Computed values

gaseous Pd(allyl)⁺, singlet, cation of: (allyl)palladium; ωB97X-D3(BJ); vibrational zero-point energy 1.945 eV
amorphous Al2O3 with 7.2 OH per nm², Cl atom (bonded to Zr, and to Al of the surface) of intact adsorbed ZrCl4, coverage 0.90 per nm²; r2SCAN+rVV10 (remark: one small patch, and a learned potential made the glass; the surface is metastable, as it has a lower form; a bond of the surface opens); d_Cl-Zr 2.63 Å; bond length between adsorbate Cl and surface Al 2.35 Å; z − z(top heavy atom of the adsorbate-free surface) 0.3 Å
an extra Mo atom in fluorosilicate glass (SiOF) with 7% F, mean over cells' lowest sites; DFT-r2SCAN (remark: not checked against measurements; the glass is a bond-switching model); (2+/3+) triple donor level above the valence band 0.10 eV; (1+/2+) double donor level above the valence band 2.22 eV; (0/1+) donor level above the valence band 3.77 eV
added hydrogen atom in amorphous W2N, in one cell, at the most stable site, with nearby atoms W 1.85, W 1.88, W 1.94 Å away; DFT-r2SCAN (remark: a learned potential made the glass); ω_min of the three H vibrational modes in the frozen-host approximation 1089 cm^-1; middle of the three H normal-mode frequencies in a rigid host 1216 cm^-1; hydrogen vibrational wavenumber in the fixed host (highest of three modes) 1452 cm^-1
organosilicate glass (SiCOH) with 25% of the bridging O atoms replaced by CH2 (Si32C16O48H32 supercell), one CO molecule, at one cell's bottleneck, in a ring of 8 Si, 2 C and 6 O atoms, centred 2.13 Å from the nearest atom of the undisturbed glass, closest contact O to H 2.21 Å; PBE0-D3(BJ) on r2SCAN+rVV10 geometries (remark: not checked against measurements; the glass is a bond-switching model); percolation barrier for permeation through the glass, measured from the free gas 0.84 eV; diffusion energy barrier ΔE_diff (top of the easiest pathway through the glass, with the lowest-energy site as zero) 1.18 eV
clean copper (111) surface, reaction Hf(NMe2)4 → C8H23HfN4* + H* (by C-H scission; Hf(NMe2)4 = tetrakis(dimethylamido)hafnium) at a full inhibitor layer of butyl(dimethylamino)dimethylsilane (bound by SiMe2(nBu)(NMe2) → SiC8H20N* + ½ H2; 1.3 per nm²), less one molecule per cell,, 1.48 nm² cell; optB88-vdW//r2SCAN+rVV10 (remark: not checked against measurements; no path to this product was searched); energy change of reaction from isolated reactants to adsorbed products -0.77 eV
low-cristobalite SiO2 (101) facet terminated by single silanols at 4.9/nm², C atom (in C9H23HfN3; bonded to 3 H and N; C-N 1.45 Å; one of 2 alike) of the adsorbed product of the step O-Hf(NEtMe)3* + H → O-Hf(NEtMe)2(NMeCHMe)* + H2 (earlier: Hf(NEtMe)4 binds at O-H and loses NEtMe as HNEtMe), coverage 0.61 per nm²; HSE06 ΔSCF on r2SCAN+rVV10 geometries (remark: not checked against measurements; the product may have lower forms); C 1s core-level shift relative to C bonded to 3 H and one N in gas-phase Hf(NEtMe)4 -0.15 eV
Ti5Si3 in P63/mcm, hexagonal, Cu at an interstitial site; RPBE on r2SCAN geometries (remark: not checked against measurements); E_sol(Cu) vs. bulk Cu 1.31 eV
beta-Ga2O3 in C2/m, Ni on Ga's site, charge 0, spin 1/2, on the Ga site with 6 O at a mean 2.00 Å, about C1 symmetry, nucleus: O with 2 Ga at 1.85 to 1.96 Å and 1 Ni at 1.91 Å, 1.91 Å from the atom with the most spin; DD-PBE0 on HSE06 geometries; ¹⁷O isotropic hyperfine coupling constant -15.0 MHz; b(¹⁷O) in A∥ = a + 2b 1.64 MHz; oxygen-17 quadrupole coupling constant (QCC) 6.77 MHz; Voronoi spin population of the atom -0.017 electrons
gaseous FeH, name: iron monohydride; ωB97M-V//ωB97X-D3(BJ); iron 4s content of the orbital containing the added electron in the relaxed negative ion 46 %; hydrogen 1s content of the orbital containing the added electron in the relaxed negative ion 24 %; proportion of the added electron's orbital lying outside the occupied shells of the free atoms at the optimized anion geometry 28 %; rms radius of the added electron's orbital at the anion equilibrium geometry 2.3 Å
the reaction CoCl2* + Si* → CoCl* + SiCl* on Co(0001); optB88-vdW//rev-vdW-DF2 (remark: the same calculation in rev-vdW-DF2 missed its lab check; the saddle is only one stage's, and another may be higher; DFT didn't follow the whole path); transition-state energy relative to the separately adsorbed reactants 0.41 eV
S substitution for Al at the coincidence-lattice interface between RhAl(110) and O-terminated α-quartz SiO2(0001), one solute atom per 1.25 nm², matched at 10:6 surface cells, rotated by 0°, SiO2 strained by 0.9% and -1.1%; DFT-r2SCAN (remark: this method missed its lab check; an idealized interface, with no sites tried inside the SiO2; the partner has distorted; a lower structure may exist; the conductor would break within itself first; the fracture surfaces are metastable; the bare oxygen-rich face may have a lower form); effect of solute on work of separation, per solute atom, Rice-Wang (positive = cohesion-enhancing, negative = embrittling), RhAl-side fracture surface carrying the solute -3.48 eV; change in work of separation per unit area, solute on the RhAl fracture surface -0.44 J m-2
gas-phase reaction TiCl3(dmp) → TiCl3 + dmp, dmp: 3-dimethylaminopropyl; a collision-limit estimate on ωB97M(2)//PBE0-D3(BJ) (remark: not checked against measurements); log10 of an upper bound on the high-pressure rate constant in s⁻¹ at 200 °C -10.2; log10 of an upper bound on the high-pressure rate constant in s⁻¹ at 300 °C -4.8; log10 of an upper bound on the high-pressure rate constant in s⁻¹ at 400 °C -1.0
amorphous HfO2 with 6.7×10¹⁴ OH/cm², reaction O-H* + AsH3 → O-AsH2* + H2, 1.19 nm² cell, gas at 10 Pa; transition-state theory on ωB97M-V//r2SCAN+rVV10 (remark: r2SCAN+rVV10 missed its lab check on sticking probabilities; a lower path may exist; one patch of a glass that a learned potential made; with estimated vibrations); log10(net TOF / s⁻¹) at 150 °C, without competing reactions -23.0; log10(net TOF / s⁻¹) at 250 °C, without competing reactions -18.4; log10(net TOF / s⁻¹) at 350 °C, without competing reactions -15.2; log10(net TOF / s⁻¹) at 450 °C, without competing reactions -12.9
adsorbate-free Ru(0001), surface Ru atom (bonded to H and 9 Ru; level with the adsorbate-free surface's top heavy atom; one of 2 alike) beside intact adsorbed Mo(NMe2)4, coverage 0.99 per nm²; r2SCAN+rVV10; d_Ru-H 2.05 Å; d_min(Ru–Ru) 2.55 Å; largest bonded Ru–Ru distance 2.73 Å
amorphous Si3N4 surface with 4.3 NH2 nm⁻² and 4.3 NH nm⁻², (1-ethyl-1,4-cyclohexadiene)(ethylbenzene)ruthenium adsorbed on a full inhibitor layer of acetic acid (bound by AcOH + NH2* → C2H3O2* + NH3; 4.3 per nm²), less one molecule per cell,, 1.16 nm² cell; HSE06-D3(BJ)//r2SCAN+rVV10 (remark: not checked against measurements; crowded by its periodic images; one patch of a glass that a learned potential made; the slab has a lower form); adsorption energy for molecular (undissociated) adsorption, negative if favorable -1.01 eV